First-principles data

Task: estimate the r²SCAN+rVV10 result for RaCu2SnTe4 (radium copper tin telluride) (space group P3_121).
Answer: shear modulus G 19 GPa and Young's modulus 48 GPa

Task: estimate the r2SCAN result for BaZnO2 (space group P3121).
Answer: shear modulus G 36 GPa and Young's modulus 97 GPa